Compound	Symmetry	Functional	Remark	ω_max(Γ) [cm^-1]
AuF3	No. 178	r²SCAN+rVV10	has imaginary modes; without LO-TO splitting	637